Simulation summary

compound  symmetry  system  theory  remark  electron effective mass [m_e]
Ge2Sc2S5  P-3m1  -  rev-vdW-DF2  -  0.38
BiSbI  Cm  -  r2SCAN+D3(BJ)  doubtful: the gap is so narrow that the bands may be inverted  0.27
Ba3Ti2SnO9  Cmmm  -  GGA-PBEsol  doubtful  1.41
BaCu2O2  I4_1/amd  (100) in-plane biaxial strain of -1.5%  GGA-PBE  -  0.35
P2Se3  -  2D sheet, uniaxially strained in-plane by -1%, normal to a shortest lattice vector  GGA-PBEsol  -  0.89
Si5GeN8  Cc  -  LAK  -  0.48
KNa2AsO4  I-42m  -  GGA-PBEsol  -  0.45
In3GaAl2N6  Cm  (001) in-plane biaxial strain of +1.2%  rev-vdW-DF2  -  0.13
HfTiO4  P4/nbm  -  GGA-PBEsol  doubtful  3.12
GeSi3O8  C2/m  -  rSCAN  -  0.47
CdMnSeTe  R3m  -  GGA-PBEsol  not the ground state; doubtful  0.73
Sc2AlGaO6  R3  -  GGA-PBE  -  0.59
CdZnS2  P6_3mc  (10-10) in-plane biaxial strain of -2%  GGA-PBEsol  -  0.15
Sc2TaNbO8  P2  uniaxial strain ∥ [100]: -2.4%  GGA-PBEsol  -  1.98
Mg6ZnS7  R-3m  -  r2SCAN+D3(BJ)  -  0.43
InGaAl2S6  P-3m1  -  r²SCAN  -  0.48